[transition-state theory on HSE06-D3(BJ)//r²SCAN+rVV10] non-crystalline Si3N4 with 4.3 surface NH2 and 4.3 surface NH per square nanometer, reaction N-H* + Hf(NMe2)4 → N-Hf(NMe2)3* + HNMe2 (Hf(NMe2)4 = tetrakis(dimethylamido)hafnium) at a full inhibitor layer of HCOOH (bound by HCOOH + NH2* → CHO2* + NH3; 4.3 per nm²), at a gas pressure of 10 Pa, in a 1.16 nm² simulation cell (remark: not checked against measurements; an unconfirmed saddle; its edge-sharing tetrahedra may be unusually reactive; one patch of a glass that a learned potential made; the separated products may be too high; the slab has a lower form; with estimated vibrations): log10 of the net rate per site in s⁻¹, ignoring competing reactions (150 °C) = -0.6, log10 of the net rate per site in s⁻¹, ignoring competing reactions (250 °C) = -1.3, log10 of the net rate per site in s⁻¹, ignoring competing reactions (350 °C) = -1.8
[transition-state theory on optB88-vdW//r²SCAN+rVV10] clean (110) surface of molybdenum, reaction Ru(tmm)(CO)3 → C7H5O3Ru* + H* (by C-H scission; Ru(tmm)(CO)3 = tricarbonyl(trimethylenemethane)ruthenium) at a full inhibitor layer of pyridine (bound by pyridine → C5H4N* + ½ H2; 4.6 per nm²), at a gas pressure of 10 Pa, in a 1.54 nm² simulation cell (remark: not checked against measurements; assumes that the H is carried off; with estimated vibrations): log10 of the net rate per site in s⁻¹, ignoring competing reactions (150 °C) = -25.2, log10 of the net rate per site in s⁻¹, ignoring competing reactions (250 °C) = -21.0, log10 of the net rate per site in s⁻¹, ignoring competing reactions (350 °C) = -18.1
[transition-state theory on optB88-vdW//r²SCAN+rVV10] amorphous SiO2 with 4.1×10¹⁴ OH/cm², reaction BuNH2 → C4H10N* + H* (by N-H scission, opening one of the surface's Si-O bonds; BuNH2 = butylamine), at a gas pressure of 10 Pa, in a 1.45 nm² simulation cell (remark: r2SCAN+rVV10 missed its lab check on sticking probabilities; one patch of a glass that a learned potential made; the product can fall back, so it assumes a further step that takes 1 s; the slab has a lower form; with estimated vibrations): log10 of the net rate per site in s⁻¹, ignoring competing reactions (150 °C) = -10.4, log10 of the net rate per site in s⁻¹, ignoring competing reactions (250 °C) = -8.8, log10 of the net rate per site in s⁻¹, ignoring competing reactions (350 °C) = -9.5, log10 of the net rate per site in s⁻¹, ignoring competing reactions (450 °C) = -10.2
[transition-state theory on rev-vdW-DF2//r²SCAN+rVV10] Cu2O(100) surface bearing 5.6 bridging OH groups per nm², representing the native oxide of copper, reaction TiCl4 → TiCl3* + Cl* (with one of the surface's OH pulled off it and onto the Ti, so that the unit has no bond to the surface), at a gas pressure of 10 Pa, in a 1.43 nm² simulation cell (remark: this method missed its lab check on sticking probabilities; a product has no bond to the surface, and might desorb; includes a rearrangement of the surface; the product can fall back, so it assumes a further step that takes 1 s): log10 of the net rate per site in s⁻¹, ignoring competing reactions (150 °C) = 4.2, log10 of the net rate per site in s⁻¹, ignoring competing reactions (250 °C) = 1.6, log10 of the net rate per site in s⁻¹, ignoring competing reactions (350 °C) = -0.6, log10 of the net rate per site in s⁻¹, ignoring competing reactions (450 °C) = -2.2